First-principles data

first transition state in the aqueous cleavage of the Si-C bond of SiF3-CH3 (a cluster model of a low-k organosilicate) by HF, 4 further explicit waters, etchant at 1 mol/L, associative path; at this point: Si-F forms and H transfer by B3LYP-D4/C-PCM → Si-C bond distance (bond to the leaving group) 1.826 Å, imaginary frequency (absolute value) 80 cm⁻¹, incipient Si–F bond length 2.599 Å, angle θ between the incipient bond and the bond to the leaving group (LG) 78 deg
bare W(110), MoCl5 adsorbed on a full inhibitor layer of butylamine (bound by BuNH2 → C4H10N* + ½ H2; 6.1 per nm²), 1.48 nm² cell by transition-state theory on r2SCAN+rVV10 (remark: not checked against measurements; each molecule is taken to wait as the bound ion; the adsorbed precursor is ionized, so this holds only at about one per cell; with estimated vibrations) → Arrhenius activation energy for molecular desorption (400 °C) 1.46 eV, log₁₀ of the Arrhenius prefactor for desorption of the intact molecule, in s⁻¹, at 400 °C 16.8, common logarithm of k_des in s⁻¹ for the molecularly adsorbed species leaving intact at 250 °C 2.7, common logarithm of k_des in s⁻¹ for the molecularly adsorbed species leaving intact at 400 °C 5.9, common logarithm of k_des in s⁻¹ for the molecularly adsorbed species leaving intact at 550 °C 7.9
Cl_O in amorphous In-Ga-Zn-O (In:Ga:Zn = 4:2:3), at an O site originally bonded to Ga at 1.89 Å, Ga at 1.92 Å, In at 2.29 Å, In at 2.30 Å, Fermi level at the conduction band minimum, against ½Cl2 and ½O2 by HSE06 hybrid DFT (remark: a learned potential made the glass; not checked against measurements; one site in one model; includes a lasting rearrangement of the glass) → charged-state formation energy (q = -1) 4.58 eV
diamond-cubic Ge (Fd-3m), Si on Ge's site, neutral by DFT (PBEsol) (remark: the host's gap nearly or wholly closes in this functional) → on-site IFC of Si (isotropic) 11.5 eV/Å²
orthorhombic TiSi2 (Fddd), Ga at the Si position (GaSi), with a the shortest axis and c the longest by r2SCAN meta-GGA → relaxation volume in a 192-site supercell 3.7 Å^3, shortest defect–Si distance 2.56 Å, Bader charge of the Ga defect atom -0.29 e
the reaction Ir(EtCp)* → Ir* + (EtCp)* on Ir(111) by harmonic transition-state theory on RPBE//rev-vdW-DF2 (remark: the saddle has no imaginary mode on a rigid slab; DFT didn't follow the whole path) → log10 of the forward rate constant in s⁻¹ at 200 °C -16.0, log10 of the forward rate constant in s⁻¹ at 300 °C -11.3, log10 of the forward rate constant in s⁻¹ at 400 °C -7.9, log10 of the reverse reaction rate per site in s⁻¹ at unit coverages and 300 °C 2.8
AlMe3 adsorbed on GaN(10-10), with one F on each top Ga and one H on each top N, coverage 1.01 per nm², intact by r2SCAN+rVV10 (remark: not checked against measurements; at best metastable, as a reacted form is lower in r2SCAN+rVV10) → E(adsorbate/surface) − E(surface) − ½E(Al2Me6) -0.58 eV
cubic Pt3Al (Pm-3m), r2SCAN structure by PBEsol + Boltzmann transport with a constant relaxation time (remark: the same calculation in r2SCAN missed its lab check on Hall coefficients for a constant mean free path; the lattice has imaginary phonons at 295 K in one or more functionals) → 295 K ordinary Hall coeff. (low field, − for electrons, + for holes) 1.63 ×10⁻¹⁰ m³/C